First-principles data

| crystal | space group | case | theory | remark | result |
|---|---|---|---|---|---|
| MnSn | P2$_1$3 | - | DFT-PBEsol | without LO-TO splitting | highest-frequency Γ mode without LO–TO splitting 247 cm-1 |
| CuF3 | C2/m | -2.4% biaxial strain in the (001) plane | r2SCAN+SOC | - | magnetic moment per atom 0.50 μ_B/atom |